Calculated properties

r²SCAN predicts that an O atom (bonded to 2 Ga and 1 Zn; 3.27 Å from the defect) at an O vacancy holding one H (charge -1; as H on metal; the missing O was bonded to 2 Ga and 1 Zn; nearest metals Zn at 1.8 Å, Ga at 1.8 Å, Ga at 2.4 Å, Ga at 3.0 Å and Ga at 3.2 Å) in amorphous Ga-Zn oxide (Ga:Zn = 2:1) (remark: such values missed their lab check; a learned potential made the glass; it may ionize in a larger cell; metals trap two of the electrons) has a ¹⁷O C_Q of 4.19 MHz and a ηQ of 0.22.
r²SCAN predicts that an O atom (bonded to 2 Ga and 1 Zn; 2.73 Å from the defect) at interstitial H (charge -1; as a hydroxyl; nearest metals Ga at 2.3 Å, Zn at 2.6 Å, Ga at 2.6 Å, In at 2.8 Å and Zn at 2.9 Å) in amorphous In-Ga-Zn oxide (In:Ga:Zn = 1:4:1) (remark: such values missed their lab check; a learned potential made the glass; metals trap two of the electrons, and in HSE06 such forms are almost never as stable as charge +1; includes a lasting rearrangement of the glass) has a ¹⁷O C_Q of 5.64 MHz and a ηQ of 0.83.
LAK on r2SCAN geometries predicts that an O atom (neighbours Zn at 1.89 Å (which has 4 O), Zn at 2.01 Å (4 O), Zn at 2.02 Å (4 O), In at 2.31 Å (5 O); 3.3 Å from the defect) at an O vacancy (charge +2; the missing O was bonded to 2 In and 2 Zn; nearest metals In at 2.1 Å, Zn at 2.4 Å, In at 2.5 Å, Zn at 2.7 Å and Zn at 2.9 Å) in amorphous In-Ga-Zn oxide (In:Ga:Zn = 5:1:3) (remark: such values missed their lab check; a learned potential made the glass; includes a lasting rearrangement of the glass) has a ¹⁷O C_Q of 3.97 MHz and a ηQ of 0.70.
r2SCAN with semicore states predicts that an O atom (bonded to 2 In and 1 Ga at 1.82 to 2.12 Å) in amorphous InGaZnO_x (In/Ga/Zn molar ratio 3/1/1) (pristine structure from quench run 7) (remark: such values missed their lab check; a learned potential made the glass) has a ¹⁷O C_Q of 5.37 MHz.
LAK on r2SCAN geometries predicts that an O atom (bonded to 1 In and 2 Ga; 3.98 Å from the defect) at an O vacancy holding one H (charge -1; as H on metal; the missing O was bonded to 1 In, 1 Ga and 1 Zn; nearest metals Zn at 1.9 Å, Ga at 1.9 Å, In at 2.2 Å, Ga at 3.2 Å and In at 3.7 Å) in amorphous InGaZnO_x (In/Ga/Zn molar ratio 3/2/1) (remark: such values missed their lab check; a learned potential made the glass; metals trap two of the electrons, and in HSE06 such forms are almost never as stable as charge +1) has a ¹⁷O C_Q of 4.30 MHz.
LAK on r2SCAN geometries gives an O atom (bonded to 2 In and 1 Ga; 3.82 Å from the defect) at interstitial H (charge -1; as a hydroxyl; nearest metals Zn at 2.3 Å, In at 2.6 Å, In at 2.6 Å, Zn at 2.9 Å and In at 3.0 Å) in amorphous InGaZnO_x (In/Ga/Zn molar ratio 4/1/1) (remark: such values missed their lab check; a learned potential made the glass; it may ionize in a larger cell; metals trap two of the electrons, and in HSE06 such forms are almost never as stable as charge +1) a ¹⁷O C_Q of 3.98 MHz.
r²SCAN predicts that an O atom (bonded to 3 In and 1 Ga; 3.43 Å from the defect) at an O vacancy holding one H (charge -1; as H on metal; the missing O was bonded to 3 In and 1 Ga; nearest metals In at 1.9 Å, In at 2.0 Å, Ga at 2.1 Å, In at 2.7 Å and Ga at 3.7 Å) in a-In-Ga-O (cation ratio In:Ga = 3:1) (remark: such values missed their lab check; a learned potential made the glass; it may ionize in a larger cell; metals trap two of the electrons, and in HSE06 such forms are almost never as stable as charge +1) has a ¹⁷O C_Q of 1.65 MHz and a ηQ of 0.78.
HSE06 on r2SCAN geometries gives an O atom (bonded to 3 Ga; 2.45 Å from the defect) at an O vacancy (charge +2; the missing O was bonded to 3 Ga; nearest metals Ga at 1.8 Å, Ga at 1.9 Å, Ga at 2.6 Å, Ga at 3.2 Å and Ga at 3.3 Å) in a-Ga-Zn-O (cation ratio Ga:Zn = 5:1) (remark: such values missed their lab check; a learned potential made the glass; includes a lasting rearrangement of the glass) a ¹⁷O C_Q of 6.80 MHz.
r²SCAN gives an O atom (bonded to 3 Ga; 3.81 Å from the defect) at an O vacancy (charge +2; the missing O was bonded to 2 In and 2 Ga; nearest metals Ga at 1.7 Å, Ga at 2.2 Å, In at 2.5 Å, In at 2.9 Å and Ga at 3.1 Å) in a-In-Ga-O (cation ratio In:Ga = 1:5) (remark: such values missed their lab check; a learned potential made the glass; includes a lasting rearrangement of the glass) a ¹⁷O C_Q of 5.06 MHz and a ηQ of 0.18.
HSE06 on r2SCAN geometries predicts that an O atom (bonded to 1 Ga and 2 Zn; 3.80 Å from the defect) at interstitial H (charge +1; as a hydroxyl; nearest metals In at 2.7 Å, In at 2.8 Å, Zn at 2.9 Å, Zn at 2.9 Å and Ga at 3.1 Å) in amorphous InGaZnO_x (In/Ga/Zn molar ratio 1/1/2) (remark: such values missed their lab check; a learned potential made the glass) has a ¹⁷O C_Q of 3.04 MHz.
r²SCAN predicts that an O atom (bonded to 3 In and 1 Zn; 3.20 Å from the defect) at an O vacancy with one H 2.5 Å away (charge -1; as H on metal; the missing O was bonded to 2 In, 1 Ga and 1 Zn; the metals nearest to the vacant site are In at 1.6 Å, Ga at 1.7 Å, Zn at 2.3 Å, In at 2.6 Å and In at 3.5 Å) in amorphous InGaZnO_x (In/Ga/Zn molar ratio 2/3/1) (remark: such values missed their lab check; a learned potential made the glass; metals trap two of the electrons, and in HSE06 such forms are almost never as stable as charge +1) has a ¹⁷O C_Q of 2.72 MHz and a ηQ of 0.36.
r²SCAN gives an O atom (bonded to 3 In and 1 Ga; 2.71 Å from the defect) at an O vacancy holding one H (charge -1; as H on metal; the missing O was bonded to 2 In and 1 Ga; nearest metals Ga at 1.6 Å, In at 1.9 Å, In at 2.4 Å, In at 3.1 Å and Ga at 3.1 Å) in a-In-Ga-O (cation ratio In:Ga = 2:1) (remark: such values missed their lab check; a learned potential made the glass; metals trap two of the electrons, and in HSE06 such forms are almost never as stable as charge +1; the sign means little, as η is near 1) a ¹⁷O C_Q of -2.85 MHz and a ηQ of 0.91.
r²SCAN predicts that an O atom (bonded to 3 Ga; 3.76 Å from the defect) at interstitial H (charge +1; as a hydroxyl; nearest metals Ga at 2.4 Å, Ga at 2.5 Å, Ga at 2.5 Å, Ga at 2.6 Å and In at 3.2 Å) in a-In-Ga-O (cation ratio In:Ga = 1:1) (remark: such values missed their lab check; a learned potential made the glass) has a ¹⁷O C_Q of 4.94 MHz and a ηQ of 0.70.
LAK on r2SCAN geometries predicts that an O atom (bonded to 1 In and 3 Zn; 3.11 Å from the defect) at an O vacancy holding one H (charge +1; as H on metal; the missing O was bonded to 4 Zn; nearest metals Zn at 1.9 Å, Zn at 2.0 Å, Zn at 2.1 Å, Zn at 2.7 Å and Zn at 3.4 Å) in a-In-Zn-O (cation ratio In:Zn = 1:3) (remark: such values missed their lab check; a learned potential made the glass) has a ¹⁷O C_Q of -3.06 MHz.
LAK on r2SCAN geometries gives an O atom (bonded to 1 In and 3 Ga at 1.90 to 2.15 Å) in amorphous In-Ga oxide (In:Ga = 1:2) (defect-free, quenched sample 7) (remark: such values missed their lab check; a learned potential made the glass; the sign means little, as η is near 1) a ¹⁷O C_Q of -3.26 MHz.
LAK on r2SCAN geometries gives an O atom (bonded to 3 In; 3.69 Å from the defect) at interstitial H (charge +1; as a hydroxyl; nearest metals In at 2.6 Å, Zn at 2.7 Å, In at 2.7 Å, Ga at 2.7 Å and In at 3.0 Å) in amorphous InGaZnO_x (In/Ga/Zn molar ratio 2/1/2) (remark: such values missed their lab check; a learned potential made the glass) a ¹⁷O C_Q of 4.06 MHz.